DFT results

* α-Al2O3(0001), hydroxylated, 15.3 bridging OH groups/nm², reaction O-H* + (O)2HfCl2* → (O)3HfCl* + HCl (later ligand exchange; following O-H* + HfCl4 → O-HfCl3* + HCl and then O-H* + O-HfCl3* → (O)2HfCl2* + HCl; the grafted Hf is bonded to two O and one OH of the surface), surface cell area 1.37 nm²: transition-state theory on HSE06-D3(BJ)//r²SCAN+rVV10 (remark: r2SCAN+rVV10 missed its lab check on barriers; a lower path may exist; may be largely strain; the products lie above the transition state; the saddle may be that of another motion) log10 of the rate constant in s⁻¹ at 100 °C -11.4, log10 of the rate constant in s⁻¹ at 200 °C -5.9, log10 of the rate constant in s⁻¹ at 300 °C -2.4, log10 of the rate constant in s⁻¹ at 400 °C 0.1
* α-cristobalite SiO2(101) surface with 4.9 single silanol groups/nm², reaction O-Ti(OMe)3* + H2O → O-Ti(OH)(OMe)2* + MeOH (co-reactant's ligand exchange; following O-H* + Ti(OMe)4 → O-Ti(OMe)3* + MeOH; the grafted Ti is bonded to one O and one OH of the surface), 1.63 nm² surface cell: transition-state theory on r²SCAN+rVV10 (remark: this method missed its lab check on barriers; the products lie above the transition state) log10 k for the surface reaction of the adsorbed reactant (k in s⁻¹, 100 °C) 9.1, log10 k for the surface reaction of the adsorbed reactant (k in s⁻¹, 200 °C) 9.7, log10 k for the surface reaction of the adsorbed reactant (k in s⁻¹, 300 °C) 10.1, log10 k for the surface reaction of the adsorbed reactant (k in s⁻¹, 400 °C) 10.4
* NH2/NH-terminated β-Si3N4(0001) (6.0 and 6.0 nm⁻², respectively), reaction N-H* + AlMeCl2 → N-AlCl2* + CH4 (first ligand exchange), 1.50 nm² surface cell: transition-state theory on RPBE//r²SCAN+rVV10 (remark: r2SCAN+rVV10 missed its lab check on barriers) log10 k for the surface reaction of the adsorbed reactant (k in s⁻¹, 100 °C) -5.3, log10 k for the surface reaction of the adsorbed reactant (k in s⁻¹, 200 °C) -1.3, log10 k for the surface reaction of the adsorbed reactant (k in s⁻¹, 300 °C) 1.3, log10 k for the surface reaction of the adsorbed reactant (k in s⁻¹, 400 °C) 3.1
* otherwise H-covered Ge(001)-2×1, reaction SiH3* + H* → SiH2* + H2(g) (elimination from an adsorbed fragment; the group's H leaves with the other site's H) at neighbouring atoms of two dimers in one row (Ge-SiH3 and Ge-H), 2.56 nm² cell: transition-state theory on RPBE//r²SCAN+rVV10 (remark: not checked against measurements) log10 of the rate constant in s⁻¹ at 300 °C -4.1, log10 of the rate constant in s⁻¹ at 400 °C -1.3, log10 of the rate constant in s⁻¹ at 500 °C 0.9